| crystal | symmetry | method | bulk modulus B_0 [GPa] |
|---|---|---|---|
| orthorhombic ZnInON | Pca2₁, no. 29 | r²SCAN | 137 |